HSE06 gives BaGaAlO$_4$ in C2 a calculated band gap of 5.35 eV.
r2SCAN predicts that Ba$_4$RuO$_6$ in R-3c has a formation energy of -2.46 eV/atom.
r2SCAN gives Zr3CoGe2 in Pnma a net magnetic moment of 0.00 μB/atom.
r2SCAN gives Ba$_2$In in Pnma a volume of 44.7 Å³/atom.
r2SCAN+rVV10 predicts that Sc$_5$Sb$_4$Se in Immm has a net magnetic moment of 0.00 μB/atom.
Measurements on ZnTiO3 (R-3) find a band gap of 3.1 eV. GW (G0W0@r2SCAN) gives ilmenite-type zinc metatitanate (start: r²SCAN) a calculated band gap of 5.06 eV.
r2SCAN+rVV10 gives the (121) surface of Sr2GaTaO6 in I4/m a surface energy of 1.60 J/m2.
r2SCAN predicts that CsTi2OSe2 in P4/mmm has a net magnetic moment of 0.00 μB/atom.
Measurements on NaNbO3 (Pbcm) find a bulk modulus of 157.5 GPa (298 K). LDA gives ilmenite-type sodium niobium oxide a bulk modulus of 93 GPa.
r2SCAN+rVV10 gives the (10-14) surface of Sn5Te4Se in R-3m a surface energy of 0.37 J/m2.
r2SCAN+rVV10 predicts that Bi$_{16}$PdGe$_{16}$Te$_{47}$ in P1 has a volume of 33.8 Å³/atom.
r2SCANh gives Bi$_7$AlTi$_{16}$O$_{44}$ in P1 a calculated band gap of 3.49 eV.
r2SCAN gives W5CoB18 in P3m1 a net magnetic moment of 0.00 μB/atom.
r2SCAN predicts that PrMg$_3$Ni in Cmmm has a density of 4.04 g/cm³, an energy above competing phases of 21 meV/atom and a states at Fermi level of 0.68 per eV per atom.
r2SCAN gives monoclinic indium orthoniobate an energy of a vacancy of O in a face of 3.67 eV.
the study of adsorption in HSE06+D4 (starting from r2SCAN+rVV10's structures) gives Cs$_2$AsTe$_3$(11-1) surface in P2$_1$/c an adsorption energy of H by HSE06+D4 of 0.66 eV.